monoclinic Ca1 O6 Te2 Zn1 (C2/c) was studied in r2SCAN+rVV10, where its phonon free energy F$_{ph}$(50 K) equals 59 meV/atom, its phonon free energy F$_{ph}$(100 K) equals 56 meV/atom, its phonon free energy F$_{ph}$(200 K) equals 42 meV/atom, its phonon free energy F$_{ph}$(298 K) equals 20 meV/atom, its phonon free energy F$_{ph}$(600 K) equals -84 meV/atom and its phonon free energy F$_{ph}$(1000 K) equals -279 meV/atom.